With r2SCAN+U+rVV10 shifted to the HSE06 gap, we obtain for the cesium nickel ruthenium chloride CsNiRuCl6 (P312) a refractive index at 589 nm (across c) of 1.95 and a refractive index at 589 nm (along c) of 1.84.

With r2SCAN+rVV10 shifted to the HSE06 gap, we obtain for K2AgVS4 (Fddd) a refractive index at 589 nm (along a) of 2.64, a refractive index at 589 nm (along b) of 2.54 and a refractive index at 589 nm (along c) of 2.46.